Relaxed structures from a DFT study of an O vacancy near the interface of Al-doped HfO2/SiO2 on Si(001)

They can include metastable forms and reference structures, such as a clean host or a free molecule. Learned potentials proposed many of the starting structures, and made any amorphous part.

A reaction's end (Al4H6Hf30O129Si122), relaxed in r2SCAN:
291
Lattice="10.8885 0 0 0 10.8885 0 1.0586 -0.7859 38.2747" pbc="T T T"
O 8.299 8.001 0.004
O 2.97 2.784 0.154
Si 9.411 9.143 0.332
Si 1.952 1.535 0.397
Si 9.939 4.227 0.473
Si 1.206 6.478 0.548
Si 6.464 0.755 0.57
Si 7.232 6.898 0.554
Si 4.813 9.923 0.636
Si 4.093 3.833 0.679
Si 0.216 2.585 1.672
Si 8.317 10.751 1.704
Si 8.392 5.342 1.845
Si 0.095 8.093 1.786
Si 5.673 8.106 1.827
Si 2.985 10.827 1.78
Si 5.634 2.561 1.863
Si 2.861 5.408 1.855
Si 9.71 1.251 3.04
Si 7.009 3.969 3.15
Si 1.55 9.452 3.07
Si 1.523 3.957 3.155
Si 9.693 6.732 3.227
Si 4.262 6.766 3.154
Si 7.045 9.412 3.215
Si 4.248 1.275 3.259
Si 0.189 -0.079 4.444
Si 8.386 2.615 4.477
Si 0.186 5.34 4.52
Si 5.633 5.364 4.482
Si 2.892 8.115 4.497
Si 5.646 10.785 4.545
Si 2.883 2.649 4.561
Si 8.355 8.069 4.595
Si 1.518 1.269 5.877
Si 7.012 1.284 5.862
Si 4.276 4.02 5.863
Si 9.708 3.988 5.878
Si 1.554 6.722 5.854
Si 6.968 6.704 5.905
Si 4.256 9.444 5.893
Si 9.744 9.459 5.862
Si 2.894 -0.076 7.246
Si 8.37 -0.076 7.21
Si 11.065 2.637 7.244
Si 5.637 2.651 7.212
Si 8.346 5.347 7.25
Si 2.924 5.379 7.215
Si 11.079 8.081 7.216
Si 5.61 8.077 7.253
Si 4.276 1.3 8.59
Si 9.701 1.271 8.593
Si 1.567 4.017 8.57
Si 6.976 3.994 8.604
Si 4.253 6.719 8.612
Si 9.713 6.738 8.598
Si 1.526 9.437 8.59
Si 7 9.466 8.572
Si 5.655 -0.057 9.945
Si 11.043 -0.1 9.95
Si 8.332 2.617 9.943
Si 11.111 5.382 9.935
Si 2.885 8.089 9.944
Si 2.91 2.661 9.95
Si 5.623 5.364 9.962
Si 8.341 8.117 9.952
Si 9.734 3.984 11.223
Si 1.534 1.264 11.266
Si 4.272 4.01 11.337
Si 1.549 6.752 11.347
Si 6.965 6.766 11.3
Si 4.265 9.458 11.252
Si 7.005 1.281 11.367
Si 9.672 9.473 11.363
Si 8.408 5.384 12.529
Si 2.928 -0.071 12.603
Si 11.035 2.598 12.604
Si 5.642 2.657 12.706
Si 2.943 5.404 12.696
Si 5.56 8.123 12.668
Si 11.054 8.121 12.699
Si 8.32 -0.078 12.799
Si 1.529 3.984 13.888
Si 7.04 4.112 13.931
Si 4.262 1.266 14.022
Si 9.676 6.727 13.996
Si 1.577 9.483 14.003
Si 9.713 1.31 14.131
Si 4.267 6.754 14.14
Si 6.876 9.449 14.122
Si 2.722 2.516 15.245
Si 10.881 5.116 15.21
Si 6.197 5.887 15.215
Si 7.857 7.615 15.183
Si 0.576 0.242 15.332
Si 8.573 3.026 15.309
Si 3.01 8.293 15.449
Si 5.22 10.547 15.467
O 1.622 1.414 15.78
O 9.748 4.075 15.759
O 4.125 9.402 15.91
H 3.34 3.178 16.42
O 0.819 5.597 16.522
H 8.2 7.924 16.589
O 7.815 2.658 16.709
O 6.074 5.393 16.774
O 2.271 7.738 16.813
O 11.153 10.412 16.768
O 5.616 0.376 16.871
Si 1.167 6.787 17.543
O 9.788 1.458 17.87
O 10.677 7.572 17.864
Si 8.345 2.123 18.14
Si 10.533 0.061 18.151
O 3.977 5.096 18.246
Si 5.524 5.557 18.268
Si 5.971 0.182 18.445
O 9.484 9.817 18.621
O 7.3 1.061 18.706
O 6.326 9.521 18.694
O 5.654 7.061 18.818
O 1.711 6.13 18.925
Si 9.685 8.245 18.947
O 8.192 7.638 18.969
O 8.523 3.263 19.275
O 6.296 4.57 19.272
O 0.723 0.292 19.351
Si 6.699 8.137 19.42
O 4.833 0.698 19.473
Si 2.919 5.187 19.457
O 2.435 3.683 19.888
Si 7.507 4.107 20.202
O 10.368 8.112 20.4
O 8.374 5.378 20.752
O 3.62 5.832 20.769
Si 11.195 0.622 20.886
O 9.569 0.906 20.868
O 6.613 8.251 21.024
O 6.87 0.197 21.309
O 0.998 1.998 21.385
Si 2.218 3.064 21.372
Hf 4.917 0.807 21.451
O 6.86 3.281 21.452
Si 8.344 0.496 21.811
O 0.634 10.271 21.867
O 3.517 2.304 22.012
Si 8.955 5.844 22.172
O 1.923 7.852 22.16
Hf 10.846 8.413 22.239
O 3.868 10.25 22.157
O 1.865 4.328 22.348
O 10.575 5.838 22.332
Al 7.467 8.639 22.454
Hf 3.056 6.344 22.567
O 8.755 7.421 22.565
O 8.809 9.928 22.551
O 8.253 1.463 23.13
O 8.205 4.87 23.254
O 5.532 1.486 23.378
Hf 6.897 3.007 23.438
Al 11.503 4.91 23.51
O 4.232 7.639 23.476
Hf 2.887 9.375 23.59
O 6.831 8.969 24.048
O 0.839 8.862 24.198
O 1.919 5.888 24.277
O 5.152 3.799 24.393
Hf 3.878 2.067 24.471
O 10.461 3.935 24.537
Hf 8.725 -0.131 24.617
O 2.654 0.388 24.57
O 10.417 0.813 24.625
O 2.272 3.275 24.918
O 10.202 6.533 25.043
Hf 5.558 7.95 25.238
Hf 8.727 5.255 25.255
O 6.915 6.217 25.298
O 7.6 3.474 25.364
O 3.967 9.299 25.382
Hf 11.32 2.306 25.467
O 7.625 0.89 25.78
O 4.309 6.273 25.875
Hf 11.017 8.13 25.93
O 9.376 9.393 25.951
Hf 2.516 5.122 26.086
Hf 5.71 4.735 26.177
O 4.362 1.435 26.347
Hf 2.972 -0.182 26.65
O 1.552 1.38 26.881
O 3.94 4.025 27.036
O 1.363 6.667 27.024
O 6.439 8.512 27.042
Hf 8.113 2.251 27.123
O 0.959 4.183 27.112
O 1.529 9.244 27.052
O 10.101 2.272 27.151
O 8.81 4.712 27.27
O 6.319 3.229 27.582
O 9.756 7.442 27.552
O 6.204 5.84 27.921
Hf 8.616 9.146 27.906
Hf 10.501 5.601 28.082
O 3.929 9.005 28.175
O 8.046 0.294 28.26
Hf 4.458 2.38 28.31
Hf 0.98 2.545 28.513
O 3.156 0.717 28.557
Hf 2.106 7.939 28.588
Hf 5.663 7.654 28.728
O 3.629 6.548 28.979
O 10.224 9.638 28.993
Hf 7.118 4.663 29.238
O 2.762 3.245 29.258
O 5.506 0.874 29.418
O 8.018 2.778 29.392
O 7.653 8.2 29.368
O 10.907 4.092 29.51
O 11.607 6.637 29.629
O 5.254 3.848 29.843
O 8.941 5.7 29.816
Hf 3.903 10.273 29.873
Hf 7.477 1.003 30.004
O 1.951 9.393 30.017
O 11.415 1.456 30.172
Hf 3.627 4.978 30.205
O 6.486 6.27 30.492
O 5.098 8.647 30.469
Hf 10.936 -0.545 30.625
Al 8.121 7.061 30.766
O 8.975 0.101 31.083
Hf 10.986 5.345 31.085
O 2.005 4.864 31.448
O 3.94 -0.036 31.732
H 1.563 0.264 31.78
O 6.659 0.393 31.838
Al 1.279 1.932 31.793
O 4.064 6.158 31.773
O 7.533 8.243 32.02
O 9.532 6.637 32.059
O 10.973 3.222 32.324
Hf 5.461 7.635 32.263
O 10.191 9.198 32.28
Si 5.234 0.067 32.64
O 0.994 7.082 32.564
O 2.706 2.396 32.669
Hf 8.002 10.031 32.76
Si 10.44 7.717 32.934
H 11.252 0.519 33.029
O 7.198 3.46 33.14
Hf 2.601 6.003 33.236
O 5.735 9.52 33.205
O 6.24 6.073 33.261
O 3.568 8.003 33.38
O 5.133 1.424 33.491
O 4.599 3.958 33.5
O 9.096 1.413 33.611
Si 3.912 2.48 33.713
Si 6.118 4.568 33.757
Si 10.976 3.632 33.949
O 1.057 4.869 34.085
Si 10.554 0.931 34.242
Si 8.249 2.756 34.18
O 9.417 3.872 34.408
O 10.127 7.977 34.526
O 3.538 -0.428 34.659
O 7.614 -0.442 34.693
Si 3.21 8.88 34.714
O 11.334 2.241 34.781
O 1.609 8.749 34.938
O 3.427 5.861 35.036
O 10.53 -0.345 35.213
O 3.507 2.123 35.255
O 6.517 4.556 35.309
O 7.51 2.092 35.45
Si 11.008 8.996 35.495
Si 3.894 0.648 35.853
Si 7.088 0.557 35.857
O 3.984 8.228 35.971
O 5.482 0.505 36.173
Si 3.864 6.649 36.356
Si 6.329 4.95 36.841
O 5.272 6.16 36.972
O 2.91 0.243 37.093
O 10.938 8.787 37.081
O 7.855 0.252 37.251
H 10.337 2.897 37.532
O 7.729 5.423 37.462
O 2.766 6.518 37.519
H 5.604 8.826 37.491
O 5.822 3.633 37.599
O 1.226 4.555 38.262

A reaction's end (Al4H4Hf30O129Si122), relaxed in r2SCAN:
289
Lattice="10.8885 0 0 0 10.8885 0 1.0586 -0.7859 38.2747" pbc="T T T"
O 2.989 2.795 0.119
Si 9.406 9.206 0.25
Si 1.972 1.546 0.381
Si 9.954 4.237 0.45
Si 1.217 6.495 0.523
Si 7.26 6.918 0.489
Si 6.458 0.758 0.558
Si 4.81 9.927 0.633
Si 4.111 3.827 0.688
Si 0.232 2.598 1.653
Si 0.096 8.134 1.725
Si 8.32 10.767 1.684
Si 2.87 5.42 1.834
Si 8.4 5.361 1.808
Si 5.695 8.107 1.794
Si 2.994 10.844 1.78
Si 5.639 2.558 1.872
Si 9.718 1.268 3.021
Si 1.533 3.972 3.14
Si 7.02 3.99 3.13
Si 4.276 6.777 3.131
Si 1.548 9.467 3.05
Si 9.703 6.762 3.183
Si 7.055 9.419 3.193
Si 4.256 1.28 3.266
Si 0.193 -0.064 4.431
Si 8.396 2.635 4.461
Si 0.191 5.366 4.493
Si 5.641 5.378 4.469
Si 2.9 8.129 4.474
Si 5.658 10.789 4.539
Si 2.89 2.666 4.555
Si 8.367 8.082 4.576
Si 7.02 1.301 5.85
Si 1.56 6.74 5.839
Si 1.522 1.286 5.868
Si 4.283 4.037 5.856
Si 9.716 4.013 5.861
Si 6.977 6.721 5.891
Si 4.26 9.455 5.884
Si 9.748 9.475 5.852
Si 2.9 -0.058 7.238
Si 8.376 -0.059 7.204
Si 5.644 2.667 7.205
Si 11.07 2.66 7.235
Si 2.928 5.397 7.208
Si 8.352 5.366 7.241
Si 5.616 8.092 7.246
Si 11.086 8.099 7.207
Si 4.28 1.319 8.586
Si 9.706 1.293 8.588
Si 1.57 4.037 8.569
Si 6.982 4.013 8.599
Si 4.257 6.737 8.608
Si 9.717 6.758 8.593
Si 1.529 9.458 8.586
Si 7.002 9.485 8.569
Si 11.046 -0.077 9.949
Si 5.658 -0.037 9.946
Si 8.337 2.636 9.942
Si 11.111 5.402 9.936
Si 2.889 8.111 9.941
Si 2.914 2.68 9.952
Si 5.627 5.384 9.96
Si 8.345 8.136 9.953
Si 9.733 4.005 11.229
Si 1.534 1.286 11.273
Si 4.277 4.032 11.339
Si 1.549 6.779 11.347
Si 6.966 6.787 11.305
Si 4.265 9.48 11.255
Si 7.01 1.301 11.37
Si 9.674 9.497 11.367
Si 8.405 5.402 12.541
Si 2.927 -0.052 12.611
Si 11.035 2.622 12.616
Si 5.649 2.679 12.711
Si 2.945 5.431 12.694
Si 5.561 8.149 12.675
Si 11.054 8.146 12.708
Si 8.323 -0.057 12.811
Si 1.531 4.018 13.891
Si 4.266 1.288 14.023
Si 7.038 4.131 13.952
Si 9.672 6.75 14.005
Si 1.574 9.508 14.023
Si 4.263 6.781 14.144
Si 6.875 9.471 14.138
Si 9.714 1.335 14.15
Si 2.735 2.553 15.24
Si 10.885 5.147 15.223
Si 6.18 5.905 15.233
Si 7.85 7.63 15.198
Si 8.576 3.052 15.336
Si 0.586 0.279 15.355
Si 5.215 -0.313 15.483
Si 3.008 8.315 15.467
O 1.633 1.457 15.779
O 9.755 4.101 15.769
O 4.124 9.426 15.925
H 3.359 3.217 16.41
O 0.813 5.628 16.542
H 8.199 7.939 16.602
O 7.832 2.699 16.75
O 6.016 5.413 16.789
O 2.277 7.757 16.837
O 11.186 10.475 16.808
O 5.598 0.415 16.889
Si 1.164 6.814 17.568
O 9.813 1.518 17.923
O 10.677 7.61 17.884
Si 10.553 0.115 18.189
Si 8.353 2.153 18.18
O 3.941 5.098 18.299
Si 5.489 5.562 18.293
Si 5.969 0.213 18.459
O 9.485 9.87 18.612
O 7.319 1.061 18.712
O 6.287 9.541 18.694
O 5.657 7.06 18.853
O 1.692 6.154 18.957
O 8.188 7.691 18.981
Si 9.68 8.301 18.951
O 8.496 3.276 19.341
O 6.258 4.55 19.276
O 0.732 0.323 19.404
Si 6.687 8.167 19.431
O 4.854 0.757 19.505
Si 2.885 5.202 19.513
O 2.382 3.723 20.004
Si 7.461 4.132 20.237
O 10.364 8.195 20.407
O 8.275 5.429 20.791
O 3.604 5.848 20.814
Si 11.201 0.638 20.944
O 9.57 0.896 20.9
O 6.602 8.312 21.029
O 6.868 0.253 21.351
Hf 4.92 0.882 21.48
O 0.978 2.015 21.476
Si 2.154 3.131 21.506
O 6.825 3.329 21.509
Si 8.341 0.539 21.857
O 0.637 10.276 21.918
O 3.481 2.366 22.132
Si 8.924 5.894 22.182
O 10.551 5.871 22.216
O 1.896 7.837 22.198
O 3.884 10.303 22.167
Hf 10.821 8.401 22.255
O 1.786 4.396 22.483
O 8.74 7.482 22.545
Al 7.438 8.687 22.474
Hf 3.024 6.322 22.612
O 8.781 9.984 22.643
O 8.307 1.539 23.153
O 8.242 4.959 23.34
O 5.573 1.529 23.408
Hf 6.937 3.069 23.489
O 4.203 7.634 23.506
Hf 2.882 9.393 23.572
Al 11.352 5.182 23.653
O 6.73 8.909 24.037
O 0.853 8.922 24.221
O 5.17 3.819 24.428
O 1.948 5.944 24.382
Hf 3.9 2.068 24.471
Hf 8.919 -0.005 24.645
O 2.685 0.397 24.573
O 10.564 0.948 24.631
O 10.458 4.047 24.695
O 10.319 6.564 24.689
O 2.336 3.301 25.001
Hf 5.502 7.94 25.233
O 7.609 3.626 25.408
Hf 8.756 5.438 25.387
O 6.913 6.269 25.37
O 3.934 9.292 25.394
Hf 11.388 2.445 25.563
O 7.783 1.019 25.774
O 4.317 6.261 25.94
Hf 11.034 8.076 25.88
O 9.427 9.385 25.933
Hf 2.552 5.107 26.145
Hf 5.74 4.718 26.21
O 4.371 1.397 26.369
Hf 2.952 -0.195 26.636
O 1.586 1.361 26.894
O 1.515 9.184 27.05
Hf 8.207 2.4 27.12
O 3.984 4.005 27.079
O 1.286 6.615 27.051
O 6.44 8.486 27.084
O 1.009 4.107 27.189
O 9.533 7.095 27.159
O 10.181 2.185 27.293
O 8.86 4.538 27.31
O 6.327 3.188 27.61
Hf 8.481 8.995 27.795
O 6.246 5.773 27.976
Hf 10.536 5.478 28.135
O 8.021 0.064 28.236
O 3.902 8.933 28.194
Hf 4.464 2.332 28.301
O 3.109 0.679 28.58
Hf 1.047 2.389 28.622
Hf 2.071 7.889 28.601
Hf 5.642 7.577 28.752
O 3.594 6.479 28.986
O 10.173 9.298 28.954
O 2.791 3.202 29.26
Hf 7.095 4.565 29.306
O 7.659 8.052 29.347
O 5.474 0.773 29.382
O 8.027 2.662 29.366
O 10.938 3.948 29.564
O 11.559 6.566 29.611
O 8.95 5.592 29.837
Hf 7.455 0.865 29.92
O 5.26 3.762 29.89
Hf 3.907 10.22 29.853
O 1.913 9.338 30.049
Hf 3.629 4.913 30.232
O 11.638 1.206 30.338
O 6.481 6.183 30.54
O 5.113 8.59 30.469
Hf 10.841 10.13 30.537
Al 8.122 6.97 30.78
O 8.957 -0.02 30.987
Hf 10.966 5.236 31.136
O 2.014 4.827 31.459
O 3.865 -0.141 31.733
O 6.627 0.295 31.771
O 4.07 6.109 31.781
Al 1.102 1.903 31.983
O 7.54 8.181 32.016
O 9.502 6.528 32.084
O 10.179 9.079 32.206
O 10.897 3.364 32.314
Hf 5.475 7.56 32.276
O 0.974 7.001 32.531
Si 5.2 -0.011 32.594
O 2.682 2.31 32.6
Hf 7.987 9.984 32.745
Si 10.42 7.623 32.917
O 7.21 3.4 33.11
Hf 2.602 5.965 33.248
O 5.729 9.467 33.194
O 6.241 6.004 33.281
O 5.108 1.358 33.418
O 4.593 3.885 33.442
O 3.57 7.949 33.359
O 9.123 1.337 33.459
Si 3.888 2.413 33.651
Si 6.116 4.483 33.745
Si 10.743 0.879 33.821
Si 10.945 3.644 33.993
Si 8.283 2.646 34.108
O 1.05 4.86 34.144
O 9.386 3.804 34.447
O 10.131 7.924 34.494
O 3.498 -0.489 34.649
O 11.347 2.191 34.64
O 7.637 -0.531 34.677
Si 3.231 8.81 34.709
O 10.696 -0.402 34.828
O 3.472 5.806 35.023
O 1.649 8.573 34.977
O 3.503 2.066 35.2
O 6.469 4.455 35.304
O 7.523 1.996 35.365
Si 11.035 8.992 35.392
Si 7.097 0.487 35.822
Si 3.891 0.601 35.822
O 4.071 8.175 35.931
O 5.484 0.446 36.109
Si 3.905 6.604 36.34
Si 6.366 4.908 36.826
O 5.291 6.098 36.985
O 10.853 8.929 36.99
O 2.93 0.226 37.086
O 7.844 0.222 37.233
O 7.772 5.443 37.387
H 10.362 2.904 37.505
O 2.787 6.52 37.487
H 5.589 8.837 37.489
O 5.926 3.606 37.646
O 1.239 4.569 38.242
O 9.383 7.242 38.216

A reaction's end (Al4H6Hf30O129Si122), relaxed in HSE06:
291
Lattice="10.8885 0 0 0 10.8885 0 1.0586 -0.7859 38.2747" pbc="T T T"
O 0.187 5.349 0.002
O 2.974 2.782 0.156
Si 9.389 9.204 0.249
Si 1.964 1.536 0.431
Si 9.959 4.236 0.479
Si 6.457 0.758 0.578
Si 1.216 6.491 0.559
Si 7.261 6.919 0.557
Si 4.094 3.837 0.667
Si 4.811 9.928 0.67
Si 0.231 2.599 1.685
Si 0.089 8.143 1.729
Si 8.32 10.766 1.693
Si 8.416 5.361 1.845
Si 5.697 8.116 1.836
Si 3.001 10.845 1.818
Si 5.639 2.578 1.856
Si 2.873 5.417 1.854
Si 9.718 1.262 3.032
Si 7.022 3.986 3.136
Si 4.278 6.773 3.149
Si 1.547 9.463 3.06
Si 1.539 3.97 3.157
Si 9.716 6.771 3.201
Si 7.065 9.428 3.211
Si 4.27 1.298 3.269
Si 0.197 -0.066 4.435
Si 5.668 -0.087 4.538
Si 8.397 2.631 4.462
Si 0.202 5.37 4.5
Si 5.648 5.374 4.474
Si 2.901 8.127 4.477
Si 2.899 2.667 4.563
Si 8.375 8.085 4.585
Si 1.57 6.738 5.84
Si 1.529 1.282 5.864
Si 7.03 1.3 5.851
Si 4.293 4.036 5.858
Si 9.721 4.01 5.851
Si 6.984 6.718 5.888
Si 4.267 9.458 5.87
Si 9.758 9.473 5.853
Si 2.909 -0.063 7.225
Si 8.386 -0.06 7.195
Si 5.653 2.662 7.196
Si 11.077 2.658 7.22
Si 2.938 5.397 7.199
Si 8.361 5.361 7.229
Si 0.208 8.095 7.198
Si 5.622 8.093 7.229
Si 1.579 4.034 8.546
Si 7.01 9.482 8.547
Si 4.29 1.311 8.568
Si 9.717 1.289 8.571
Si 6.993 4.006 8.58
Si 4.268 6.736 8.59
Si 9.73 6.75 8.574
Si 1.542 9.451 8.568
Si 11.063 -0.082 9.922
Si 5.668 -0.043 9.924
Si 8.347 2.63 9.918
Si 2.924 2.677 9.918
Si 5.636 5.374 9.93
Si 11.124 5.395 9.913
Si 2.9 8.104 9.92
Si 8.355 8.131 9.917
Si 1.551 1.285 11.235
Si 9.747 3.994 11.198
Si 4.276 9.472 11.227
Si 7.019 1.297 11.342
Si 4.287 4.02 11.305
Si 1.566 6.765 11.32
Si 6.981 6.776 11.256
Si 9.686 9.488 11.322
Si 8.413 5.396 12.491
Si 2.947 -0.042 12.57
Si 11.049 2.608 12.578
Si 5.581 8.124 12.62
Si 5.655 2.674 12.679
Si 2.96 5.41 12.664
Si 11.064 8.136 12.658
Si 8.343 -0.065 12.759
Si 1.545 3.993 13.86
Si 7.05 4.132 13.903
Si 9.684 6.735 13.944
Si 1.578 9.518 13.948
Si 4.286 1.281 14.002
Si 9.727 1.32 14.104
Si 4.298 6.756 14.093
Si 6.9 9.448 14.058
Si 7.877 7.627 15.137
Si 2.735 2.523 15.219
Si 10.881 5.126 15.163
Si 6.221 5.902 15.207
Si 0.584 0.255 15.322
Si 8.581 3.037 15.273
Si 3.031 8.32 15.337
Si 5.262 10.535 15.412
O 1.636 1.423 15.746
O 9.757 4.082 15.717
O 4.147 9.407 15.819
H 3.344 3.187 16.397
O 0.801 5.643 16.469
H 8.232 7.955 16.535
O 7.802 2.674 16.663
O 2.263 7.788 16.682
O 5.697 0.272 16.841
O 6.13 5.432 16.778
O 11.159 10.449 16.77
Si 1.173 6.864 17.438
O 9.725 1.441 17.825
O 10.7 7.646 17.8
Si 10.513 0.085 18.143
Si 8.302 2.137 18.101
O 4.028 5.145 18.218
Si 5.58 5.575 18.275
Si 6.009 0.104 18.424
O 7.238 1.116 18.697
O 6.498 9.49 18.717
O 9.515 9.82 18.66
O 1.758 6.284 18.82
O 5.718 7.069 18.847
Si 9.74 8.242 18.943
O 8.277 7.577 18.959
O 8.527 3.27 19.23
O 6.328 4.597 19.308
O 0.661 0.4 19.36
O 4.816 0.491 19.425
Si 2.907 5.296 19.361
Si 6.807 8.097 19.441
O 2.28 3.832 19.702
Si 7.543 4.084 20.212
O 10.422 8.093 20.397
O 3.56 5.919 20.703
O 8.447 5.306 20.809
Si 11.151 0.751 20.889
O 9.525 0.974 20.988
Si 2.263 3.098 21.139
O 6.765 8.172 21.054
O 6.855 0.192 21.334
O 0.956 2.139 21.341
Hf 4.869 0.729 21.394
O 6.912 3.223 21.448
O 3.577 2.258 21.456
Si 8.311 0.439 21.887
O 0.644 10.409 21.871
Si 9.071 5.659 22.245
O 1.867 7.914 22.172
Hf 10.849 8.588 22.21
O 3.843 10.185 22.175
O 2.087 4.284 22.262
O 10.626 5.4 22.498
Hf 2.941 6.334 22.501
Al 7.61 8.47 22.5
O 8.847 9.843 22.535
O 8.95 7.275 22.652
O 8.118 1.296 23.272
O 8.172 4.777 23.297
O 5.304 1.522 23.4
Hf 6.811 2.932 23.413
O 4.158 7.567 23.458
Al 0.829 4.445 23.556
Hf 2.875 9.366 23.609
O 6.965 8.884 24.089
O 0.742 8.777 24.223
O 5.155 3.81 24.327
O 1.84 5.785 24.257
O 2.692 0.38 24.631
O 10.399 3.801 24.637
Hf 8.523 -0.324 24.746
O 10.281 0.57 24.71
O 2.013 3.205 24.67
Hf 3.855 2.138 24.757
Hf 5.506 7.827 25.191
Hf 8.723 5.04 25.282
O 6.926 6.11 25.282
O 7.53 3.37 25.399
O 3.923 9.208 25.372
Hf 11.214 2.081 25.464
O 7.594 0.81 25.922
O 4.29 6.164 25.851
Hf 2.473 5.134 26.048
O 10.072 6.335 25.971
Hf 11.063 8.133 26.02
Hf 5.706 4.677 26.141
O 9.32 9.277 26.17
O 4.465 1.249 26.456
O 3.868 3.709 26.628
Hf 3.011 -0.262 26.699
O 1.624 1.439 26.837
O 1.57 6.739 26.943
O 6.109 8.41 26.965
O 1.449 9.329 27.051
Hf 8.08 2.219 27.233
O 10.096 2.183 27.194
O 0.971 4.221 27.178
O 8.678 4.572 27.39
O 6.262 3.207 27.604
O 6.122 5.814 27.883
Hf 10.481 5.608 28.009
O 10.431 7.797 28.1
O 3.775 9.08 28.191
Hf 9.034 9.388 28.217
Hf 4.429 2.35 28.323
O 8.003 0.346 28.38
Hf 0.966 2.494 28.534
O 3.08 0.748 28.611
Hf 1.943 7.972 28.635
Hf 5.576 7.643 28.686
O 3.623 6.631 28.935
O 10.454 -0.564 29.135
O 2.749 3.337 29.085
Hf 7.098 4.686 29.185
O 7.793 8.274 29.291
O 5.439 0.917 29.492
O 7.913 2.793 29.489
O 10.787 3.975 29.475
O 0.965 6.34 29.628
O 5.15 3.946 29.771
O 9.001 5.769 29.758
Hf 3.84 -0.603 29.904
Hf 7.405 1.016 30.127
Hf 3.503 5.026 30.113
O 1.907 9.415 30.139
O 6.502 6.32 30.403
O 5.067 8.652 30.439
O 0.958 1.599 30.493
Al 8.101 7.132 30.711
Hf 11.05 -0.311 30.978
Hf 10.82 5.299 31.03
O 8.927 0.092 31.143
O 1.95 4.506 31.433
O 3.918 6.102 31.749
O 3.862 -0.087 31.787
Al 1.431 2.775 31.755
O 6.582 0.263 31.88
O 9.421 6.582 32.027
O 7.463 8.244 31.998
Hf 5.396 7.596 32.231
O 10.16 9.054 32.175
O 10.761 3.554 32.343
H 1.849 9.806 32.299
O 11.776 6.833 32.533
H 1.49 -0.565 32.739
Si 5.16 -0.035 32.698
O 2.738 2.322 32.756
Hf 8.014 9.997 32.788
Si 10.384 7.61 32.892
O 7.231 3.446 33.174
O 6.167 6.01 33.184
Hf 2.576 5.886 33.318
O 5.606 9.405 33.253
O 3.475 7.913 33.383
O 5.116 1.329 33.542
O 9.034 1.379 33.512
O 4.626 3.887 33.585
Si 10.649 0.816 33.684
Si 3.935 2.414 33.798
Si 6.136 4.534 33.775
Si 10.91 3.619 34.032
Si 8.249 2.663 34.206
O 1.125 4.733 34.25
O 11.363 2.107 34.432
O 10.101 7.909 34.47
O 9.397 3.762 34.607
O 3.453 -0.495 34.698
O 7.565 -0.521 34.699
Si 3.176 8.802 34.729
O 10.599 -0.401 34.827
O 1.592 8.589 34.987
O 3.464 5.829 35.062
O 3.52 2.054 35.327
O 6.566 4.605 35.313
O 7.435 2.011 35.428
Si 10.97 9.007 35.382
Si 7.054 0.482 35.862
Si 3.868 0.562 35.896
O 4.019 8.191 35.958
O 5.454 0.389 36.19
Si 3.897 6.628 36.379
Si 6.359 4.948 36.852
O 5.301 6.153 36.999
O 10.795 8.915 36.981
O 2.903 0.189 37.154
O 7.833 0.213 37.253
H 10.369 2.903 37.535
O 7.748 5.41 37.492
O 2.793 6.51 37.527
H 5.577 8.823 37.533
O 5.829 3.629 37.586
O 9.37 7.233 38.251
